Simulation summary

DFT (r2SCAN) run on Li₂Cd₃SiAs₄ (P4̄2m, #111) finished: formation energy per atom = -0.39 eV/atom
r2SCAN+rVV10 run on LiB₃O₅ (I4̄2d, #122) finished: net magnetic moment μ = 0.00 μ_B/atom
r2SCAN+rVV10 run on Ga(NH₂)F₂ (Amm2, #38) finished: mass density = 3.59 g/cm³, energy relative to the most stable decomposition products = 49 meV per atom, atomization energy per atom = 3.96 eV/atom
HSE06 with spin-orbit coupling run on PbHfO3 (R3m) finished: HSE06 Rashba coefficient α_R at the VBM = 0.39 eV Å, overall proportion of CBM spin polarization along one axis from HSE06 = 36 %, E_g^dir − E_g (HSE06+SOC) = 0.00 eV, overall uniaxial spin fraction at the valence band maximum in HSE06 = 50 %, valley splitting energy at the top of the valence band with the HSE06 hybrid functional = 0.000 meV